First-principles data

compound	system	functional	remark	Fermi contact coupling A_iso of ¹⁷O [MHz]	smallest-magnitude ¹⁷O A-tensor principal component [MHz]	principal ¹⁷O hyperfine coupling constant of intermediate magnitude [MHz]	¹⁷O hyperfine coupling Azz (largest-magnitude principal value) [MHz]
amorphous In-Ga mixed oxide with a molar In-to-Ga ratio of 1:2	O atom (neighbours Ga at 1.88 Å (which has 4 O), In at 2.11 Å (5 O), In at 2.14 Å (5 O); 2.93 Å from the defect) at an O vacancy (charge +1; the missing O was bonded to 4 In; nearest metals In at 2.2 Å, In at 2.3 Å, In at 2.3 Å, Ga at 3.3 Å and Ga at 3.6 Å)	r2SCAN	not checked against measurements; a learned potential made the glass; it may ionize in a larger cell; this form is never the stable one in HSE06	-94.0	-82.0	-82.0	-119
amorphous In-Ga mixed oxide with a molar In-to-Ga ratio of 3:1	O atom (neighbours In at 2.13 Å (which has 6 O), In at 2.17 Å (5 O), In at 2.19 Å (5 O), In at 2.27 Å (6 O); 3.29 Å from the defect) at an O vacancy holding one H (charge 0; as H on metal; the missing O was bonded to 4 In; nearest metals In at 1.9 Å, In at 2.0 Å, In at 2.4 Å, In at 3.8 Å and In at 3.8 Å)	r2SCAN	not checked against measurements; a learned potential made the glass; it may ionize in a larger cell; this form is never the stable one in HSE06	-48.3	-41.6	-41.8	-61.5
amorphous multicomponent oxide with In, Ga and Zn cations in a mole ratio of 1:1:4	O atom (neighbours Ga at 1.92 Å (which has 4 O), Zn at 2.02 Å (4 O), Zn at 2.03 Å (3 O), Zn at 2.10 Å (5 O); 2.88 Å from the defect) at an O vacancy (charge +1; the missing O was bonded to 1 In and 3 Zn; nearest metals Zn at 1.7 Å, Zn at 1.9 Å, In at 2.1 Å, Zn at 2.5 Å and Ga at 3.6 Å)	r2SCAN	not checked against measurements; a learned potential made the glass; it may ionize in a larger cell; this form is never the stable one in HSE06	-57.9	-50.1	-50.5	-73.3
amorphous-phase InGaZnO₄	O atom (neighbours Ga at 1.84 Å (which has 4 O), Zn at 1.95 Å (4 O), In at 2.12 Å (4 O); 3.2 Å from the defect) at an O vacancy (charge +1; the missing O was bonded to 1 In and 3 Zn; nearest metals Zn at 2.0 Å, In at 2.1 Å, Zn at 2.2 Å, Zn at 2.5 Å and Zn at 3.4 Å)	LAK on r²SCAN geometries	not checked against measurements; a learned potential made the glass; it may ionize in a larger cell; this form is never the stable one in HSE06	-52.8	-43.1	-43.6	-71.8
amorphous Ga-Zn mixed oxide with a molar Ga-to-Zn ratio of 2:1	O atom (neighbours Ga at 1.83 Å (which has 4 O), Ga at 1.83 Å (4 O), Zn at 2.07 Å (4 O); 2.55 Å from the defect) at an O vacancy (charge +1; the missing O was bonded to 2 Ga and 2 Zn; nearest metals Ga at 2.2 Å, Ga at 2.3 Å, Zn at 2.4 Å, Zn at 2.6 Å and Ga at 3.5 Å)	LAK on r²SCAN geometries	not checked against measurements; a learned potential made the glass; this form is never the stable one in HSE06	-39.5	-31.5	-31.7	-55.3
amorphous multicomponent oxide with In, Ga and Zn cations in a mole ratio of 3:2:1	O atom (neighbours Ga at 1.89 Å (which has 4 O), Zn at 2.12 Å (4 O), In at 2.12 Å (5 O), In at 2.20 Å (5 O); 2.66 Å from the defect) at interstitial H (charge 0; as H on metal; nearest metals Zn at 1.7 Å, Ga at 2.5 Å, In at 2.8 Å, Ga at 2.9 Å and In at 2.9 Å)	r2SCAN	a learned potential made the glass; this form is never the stable one in HSE06	-15.6	-7.2	-7.2	-32.3
amorphous multicomponent oxide with In, Ga and Zn cations in a mole ratio of 1:3:2	O atom (neighbours Ga at 1.93 Å (which has 5 O), Ga at 1.93 Å (5 O), In at 2.09 Å (5 O); 3.69 Å from the defect) at an O vacancy (charge +1; the missing O was bonded to 1 In, 1 Ga and 1 Zn; nearest metals In at 2.3 Å, Zn at 2.3 Å, Ga at 2.6 Å, Zn at 3.2 Å and Ga at 3.6 Å)	HSE06 on r²SCAN geometries	not checked against measurements; a learned potential made the glass; it may ionize in a larger cell; this form is never the stable one in HSE06	-54.8	-42.0	-42.1	-80.2
amorphous In-Ga mixed oxide with a molar In-to-Ga ratio of 1:5	O atom (neighbours Ga at 1.77 Å (which has 3 O), Ga at 1.79 Å (4 O); 3.15 Å from the defect) at an O vacancy (charge +1; the missing O was bonded to 1 In and 2 Ga; nearest metals Ga at 1.5 Å, Ga at 2.0 Å, In at 2.5 Å, Ga at 3.3 Å and Ga at 3.6 Å)	LAK on r²SCAN geometries	not checked against measurements; a learned potential made the glass; this form is never the stable one in HSE06	-25.2	-13.4	-14.6	-47.4
amorphous-phase Ga₂O₃	O atom (neighbours Ga at 1.80 Å (which has 4 O), Ga at 1.81 Å (5 O), Ga at 1.93 Å (5 O); H at 2.21 Å; 2.21 Å from the defect) at interstitial H (charge 0; as H on metal; nearest metals Ga at 1.8 Å, Ga at 2.2 Å, Ga at 2.6 Å, Ga at 2.8 Å and Ga at 3.4 Å)	LAK on r²SCAN geometries	a learned potential made the glass; this form is never the stable one in HSE06	-32.2	-23.3	-23.5	-49.8
amorphous multicomponent oxide with In, Ga and Zn cations in a mole ratio of 1:4:1	O atom (neighbours Ga at 1.84 Å (which has 4 O), Ga at 1.89 Å (3 O), In at 2.13 Å (6 O); 3.03 Å from the defect) at an O vacancy (charge +1; the missing O was bonded to 1 In and 2 Ga; nearest metals Ga at 1.8 Å, Ga at 2.0 Å, In at 3.1 Å, Ga at 3.2 Å and Zn at 3.3 Å)	HSE06 on r²SCAN geometries	not checked against measurements; a learned potential made the glass; this form is never the stable one in HSE06	-66.6	-53.9	-54.4	-91.6
amorphous In-Ga-Zn oxide (In:Ga:Zn = 1:2:1)	O atom (neighbours Ga at 1.92 Å (which has 5 O), Zn at 1.94 Å (5 O), In at 2.28 Å (5 O), In at 2.29 Å (5 O); 2.97 Å from the defect) at an O vacancy (charge +1; the missing O was bonded to 3 In; nearest metals In at 2.0 Å, In at 2.2 Å, In at 2.8 Å, Ga at 3.3 Å and Ga at 3.9 Å)	r2SCAN	not checked against measurements; a learned potential made the glass; this form is never the stable one in HSE06	-87.0	-72.0	-72.0	-116
amorphous Ga-Zn mixed oxide with a molar Ga-to-Zn ratio of 5:1	O atom (neighbours Ga at 1.85 Å (which has 4 O), Zn at 1.88 Å (4 O), Zn at 1.91 Å (5 O); 5.19 Å from the defect) at an O vacancy holding one H (charge 0; as H on metal; the missing O was bonded to 3 Ga; nearest metals Ga at 1.8 Å, Ga at 1.9 Å, Ga at 2.3 Å, Ga at 2.9 Å and Ga at 3.3 Å)	HSE06 on r²SCAN geometries	not checked against measurements; a learned potential made the glass; this form is never the stable one in HSE06	-74.0	-59.0	-60.0	-104
amorphous In-Ga-Zn oxide (In:Ga:Zn = 2:3:1)	O atom (neighbours Ga at 1.96 Å (which has 3 O), Zn at 1.97 Å (4 O), Ga at 2.03 Å (5 O), In at 2.19 Å (5 O); 2.45 Å from the defect) at an O vacancy (charge +1; the missing O was bonded to 1 In and 2 Ga; nearest metals Ga at 1.8 Å, In at 2.3 Å, Ga at 2.6 Å, Ga at 3.4 Å and Ga at 3.8 Å)	HSE06 on r²SCAN geometries	not checked against measurements; a learned potential made the glass; this form is never the stable one in HSE06	-164	-150	-151	-191
amorphous multicomponent oxide with In, Ga and Zn cations in a mole ratio of 1:1:2	O atom (neighbours Zn at 1.99 Å (which has 4 O), Ga at 2.00 Å (4 O), Zn at 2.09 Å (4 O), In at 2.17 Å (4 O); 2.26 Å from the defect) at an O vacancy (charge +1; the missing O was bonded to 2 In and 1 Ga; nearest metals Ga at 1.8 Å, In at 2.2 Å, In at 2.2 Å, Ga at 3.3 Å and Ga at 3.5 Å)	r2SCAN	not checked against measurements; a learned potential made the glass; it may ionize in a larger cell; this form is never the stable one in HSE06	-87.0	-77.0	-78.0	-106
amorphous multicomponent oxide with In, Ga and Zn cations in a mole ratio of 4:1:1	O atom (neighbours Ga at 1.87 Å (which has 4 O), Ga at 1.88 Å (3 O), In at 2.15 Å (5 O); 3.97 Å from the defect) at an O vacancy holding one H (charge 0; as H on metal; the missing O was bonded to 3 In and 1 Ga; nearest metals In at 2.1 Å, In at 2.4 Å, Ga at 2.6 Å, In at 3.0 Å and In at 3.0 Å)	r2SCAN	not checked against measurements; a learned potential made the glass; this form is never the stable one in HSE06	-45.4	-34.1	-34.6	-67.6
amorphous In-Ga mixed oxide with a molar In-to-Ga ratio of 1:1	O atom (neighbours In at 2.16 Å (which has 5 O), In at 2.17 Å (4 O), In at 2.31 Å (6 O), In at 2.48 Å (6 O); 2.54 Å from the defect) at an O vacancy (charge +1; the missing O was bonded to 3 In; nearest metals In at 2.0 Å, In at 2.0 Å, In at 2.4 Å, Ga at 3.2 Å and In at 3.5 Å)	r2SCAN	not checked against measurements; a learned potential made the glass; this form is never the stable one in HSE06	-72.3	-62.4	-63.3	-91.3
amorphous In-Zn mixed oxide with a molar In-to-Zn ratio of 5:1	O atom (neighbours In at 2.13 Å (which has 4 O), In at 2.13 Å (5 O), In at 2.30 Å (4 O), In at 2.45 Å (6 O); 2.48 Å from the defect) at an O vacancy (charge +1; the missing O was bonded to 3 In and 1 Zn; nearest metals In at 1.7 Å, Zn at 2.4 Å, In at 2.7 Å, In at 2.9 Å and In at 2.9 Å)	r2SCAN	not checked against measurements; a learned potential made the glass; it may ionize in a larger cell; this form is never the stable one in HSE06	-106	-96.0	-97.0	-125
amorphous multicomponent oxide with In, Ga and Zn cations in a mole ratio of 2:1:1	O atom (neighbours Ga at 1.93 Å (which has 4 O), In at 2.16 Å (5 O), In at 2.25 Å (6 O), In at 2.38 Å (4 O); 2.67 Å from the defect) at an O vacancy (charge +1; the missing O was bonded to 3 In and 1 Zn; nearest metals In at 1.4 Å, In at 2.5 Å, In at 2.6 Å, Zn at 2.6 Å and Zn at 3.6 Å)	LAK on r²SCAN geometries	not checked against measurements; a learned potential made the glass; it may ionize in a larger cell; this form is never the stable one in HSE06	-110	-102	-102	-126
amorphous multicomponent oxide with In, Ga and Zn cations in a mole ratio of 5:1:6	O atom (neighbours In at 2.23 Å (which has 6 O), In at 2.36 Å (6 O), Zn at 2.38 Å (5 O), In at 2.39 Å (4 O), In at 2.40 Å (6 O); 2.5 Å from the defect) at an O vacancy (charge +1; the missing O was bonded to 2 In and 2 Zn; nearest metals In at 1.7 Å, In at 2.1 Å, Zn at 2.4 Å, Zn at 2.7 Å and Zn at 2.9 Å)	LAK on r²SCAN geometries	not checked against measurements; a learned potential made the glass; it may ionize in a larger cell; this form is never the stable one in HSE06	-48.5	-36.8	-37.2	-71.4
amorphous In-Ga mixed oxide with a molar In-to-Ga ratio of 2:1	O atom (neighbours Ga at 1.84 Å (which has 4 O), In at 2.20 Å (5 O), In at 2.54 Å (6 O), In at 2.59 Å (5 O); 2.28 Å from the defect) at an O vacancy (charge +1; the missing O was bonded to 3 In and 1 Ga; nearest metals In at 1.9 Å, In at 2.1 Å, Ga at 2.2 Å, In at 2.7 Å and Ga at 3.3 Å)	LAK on r²SCAN geometries	not checked against measurements; a learned potential made the glass; this form is never the stable one in HSE06	-46.7	-36.6	-36.9	-66.5
amorphous multicomponent oxide with In, Ga and Zn cations in a mole ratio of 3:1:1	O atom (neighbours Ga at 1.88 Å (which has 4 O), In at 2.15 Å (3 O), In at 2.24 Å (5 O), In at 2.52 Å (6 O); 3.09 Å from the defect) at an O vacancy (charge +1; the missing O was bonded to 2 In and 1 Zn; nearest metals In at 1.5 Å, In at 2.5 Å, Zn at 2.7 Å, Ga at 3.2 Å and In at 3.5 Å)	LAK on r²SCAN geometries	not checked against measurements; a learned potential made the glass; this form is never the stable one in HSE06	-47.6	-36.8	-37.0	-69.1
amorphous In-Zn mixed oxide with a molar In-to-Zn ratio of 1:5	O atom (neighbours Zn at 1.88 Å (which has 3 O), Zn at 1.95 Å (4 O), Zn at 1.97 Å (4 O); 2.62 Å from the defect) at interstitial H (charge 0; as H on metal; nearest metals Zn at 1.7 Å, Zn at 1.7 Å, Zn at 2.4 Å, Zn at 2.5 Å and Zn at 2.9 Å)	r2SCAN	a learned potential made the glass; the structure isn't a minimum in HSE06; this form is never the stable one in HSE06	-15.8	0.1	-0.2	-47.2
amorphous multicomponent oxide with In, Ga and Zn cations in a mole ratio of 1:3:6	O atom (neighbours Ga at 1.88 Å (which has 3 O), Zn at 2.04 Å (4 O), Zn at 2.10 Å (4 O), Zn at 2.16 Å (5 O); 3.1 Å from the defect) at an O vacancy (charge +1; the missing O was bonded to 1 Ga and 2 Zn; nearest metals Zn at 1.7 Å, Ga at 1.7 Å, Zn at 2.3 Å, Zn at 2.6 Å and Ga at 3.3 Å)	LAK on r²SCAN geometries	not checked against measurements; a learned potential made the glass; this form is never the stable one in HSE06	-34.5	-21.8	-22.2	-59.4
amorphous multicomponent oxide with In, Ga and Zn cations in a mole ratio of 4:2:3	O atom (neighbours Zn at 1.89 Å (which has 4 O), Zn at 2.00 Å (4 O), In at 2.11 Å (4 O), In at 2.35 Å (6 O); 3.77 Å from the defect) at an O vacancy holding one H (charge 0; as H on metal; the missing O was bonded to 2 In and 1 Zn; nearest metals In at 1.8 Å, Zn at 2.0 Å, In at 2.2 Å, In at 3.5 Å and Ga at 3.5 Å)	HSE06 on r²SCAN geometries	not checked against measurements; a learned potential made the glass; it may ionize in a larger cell; this form is never the stable one in HSE06	-61.8	-49.8	-50.1	-85.6
amorphous multicomponent oxide with In, Ga and Zn cations in a mole ratio of 2:1:2	O atom (neighbours Zn at 1.95 Å (which has 4 O), In at 2.17 Å (5 O), In at 2.23 Å (6 O), In at 2.23 Å (4 O); 3.13 Å from the defect) at an O vacancy holding one H (charge 0; as H on metal; the missing O was bonded to 2 In and 1 Zn; nearest metals Zn at 1.8 Å, In at 2.1 Å, In at 2.4 Å, Zn at 2.9 Å and Ga at 3.6 Å)	r2SCAN	not checked against measurements; a learned potential made the glass; this form is never the stable one in HSE06	-44.2	-32.3	-32.4	-67.8
amorphous In-Zn oxide (In:Zn = 1:1)	O atom (neighbours Zn at 1.97 Å (which has 3 O), Zn at 2.03 Å (4 O), In at 2.13 Å (5 O), In at 2.22 Å (6 O); 2.93 Å from the defect) at an O vacancy (charge +1; the missing O was bonded to 1 In and 2 Zn; nearest metals Zn at 1.7 Å, Zn at 1.9 Å, In at 2.1 Å, Zn at 3.4 Å and Zn at 3.5 Å)	r2SCAN	not checked against measurements; a learned potential made the glass; this form is never the stable one in HSE06	-25.1	-17.0	-17.2	-41.1
amorphous Ga-Zn oxide (Ga:Zn = 1:1)	O atom (neighbours Ga at 1.87 Å (which has 4 O), Ga at 1.89 Å (3 O), Zn at 1.94 Å (4 O); 3.09 Å from the defect) at an O vacancy (charge +1; the missing O was bonded to 2 Ga and 1 Zn; nearest metals Ga at 1.8 Å, Zn at 2.5 Å, Ga at 2.7 Å, Zn at 3.6 Å and Ga at 3.7 Å)	LAK on r²SCAN geometries	not checked against measurements; a learned potential made the glass; this form is never the stable one in HSE06	-74.0	-64.7	-65.1	-92.1
amorphous In-Zn oxide (In:Zn = 1:2)	O atom (neighbours Zn at 2.00 Å (which has 4 O), Zn at 2.10 Å (4 O), In at 2.13 Å (5 O), In at 2.24 Å (6 O); 2.61 Å from the defect) at interstitial H (charge 0; as H on metal; nearest metals Zn at 1.7 Å, Zn at 1.8 Å, Zn at 2.5 Å, Zn at 3.1 Å and In at 3.3 Å)	HSE06 on r²SCAN geometries	a learned potential made the glass; the structure isn't a minimum in HSE06; this form is never the stable one in HSE06	-14.0	0.8	1.2	-43.9
amorphous multicomponent oxide with In, Ga and Zn cations in a mole ratio of 3:1:2	O atom (neighbours Zn at 1.84 Å (which has 3 O), Zn at 1.97 Å (4 O), In at 2.00 Å (4 O); 3.33 Å from the defect) at an O vacancy (charge +1; the missing O was bonded to 1 In, 1 Ga and 2 Zn; nearest metals In at 1.8 Å, Zn at 2.2 Å, Zn at 2.6 Å, Ga at 3.0 Å and Ga at 3.6 Å)	r2SCAN	not checked against measurements; a learned potential made the glass; this form is never the stable one in HSE06	-20.5	-11.1	-11.3	-39.1